Simulation summary

According to LDA, Pu3Al (P4mm) has a N(E) within ~0.4 eV of EF of 2.571 states/eV per atom and a max. atomic spin moment ms of 3.409 μB.
According to r²SCAN, a neutral zinc vacancy in tetragonal Au2 Sn1 Sr1 Zn1 (I4̄m2) (25 atoms per supercell) has a N(E) within ~0.4 eV of EF of 0.449 states/eV per atom.
According to PBEsol, Ba3LaAu4 (P4/mmm) has a N(E) within ~0.4 eV of EF of 0.732 states/eV per atom.
According to HSE06, Si substituting for Al in Zr2InAl (I4/mmm) (1 in 8) has a N(E) within ~0.4 eV of EF of 0.496 states/eV per atom.
At the r²SCAN level, a lead substitutional on indium (site 3 of 4) in monoclinic Ag1 Bi1 In4 (Pm) (6.25% Pb substitution) shows a N(E) within ~0.4 eV of EF of 0.388 states/eV per atom.
At the PBEsol level, a phosphorus substitutional on carbon (site 3 of 8) in rhombohedral ordered Ta₀.₅Nb₀.₅C (R3m) (4.17% P substitution) shows a N(E) within ~0.4 eV of EF of 0.344 states/eV per atom.
According to PBEsol, orthorhombic Al1 Ca3 Ir6 Nb3 Zn2 (F222) has a N(E) within ~0.4 eV of EF of 0.602 states/eV per atom and a ΔE_mix vs. I4̄m2 CaNbIr₂Al and I4̄m2 CaNbIr₂Zn of -5.511 meV/atom.
At the HSE06 level, As substituting for Nb in Nb3Au (Pm-3n) (1 in 24) shows a N(E) within ~0.4 eV of EF of 0.797 states/eV per atom.
At the HSE06 level, AgTeCl2F4 (I4/mmm) shows a N(E) within ~0.4 eV of EF of 0.145 states/eV per atom.
According to PBEsol, tetragonal Al1 Ir3 V2 (P4/mmm) has a N(E) within ~0.4 eV of EF of 0.772 states/eV per atom.
At the r2SCAN+D4 level, the neutral hydrogen interstitial in tetragonal Ag6 Ga1 Zn1 (P4/mmm) (32 atoms per supercell) shows a N(E) within ~0.4 eV of EF of 0.260 states/eV per atom.
At the r²SCAN level, monoclinic O4 W1 Y1 (C2/c) shows a N(E) within ~0.4 eV of EF of 0.431 states/eV per atom.
According to r²SCAN, an iridium substitutional on cobalt in tetragonal Co1 Ni2 Zn1 (I4/mmm) (on 1 of 8 sublattice sites) has a N(E) within ~0.4 eV of EF of 0.773 states/eV per atom, a spin polarization near EF of -57.79 %, a net μ_spin per cell of 21.45 μB and a max. atomic spin moment ms of 2.013 μB.
At the HSE06 level, a lead substitutional on niobium in trigonal niobium monosulfide (P3m1) (on 1 of 18 sublattice sites) shows a N(E) within ~0.4 eV of EF of 0.507 states/eV per atom.
According to LDA, orthorhombic ordered Mg₀.₂₅Cd₀.₇₅O (Pmmm) has a N(E) within ~0.4 eV of EF of 0.130 states/eV per atom.
According to r²SCAN, the neutral lithium interstitial in trigonal Pt3 S3 Se1 Te2 (P3m1) (36 atoms per supercell) has a N(E) within ~0.4 eV of EF of 0.300 states/eV per atom.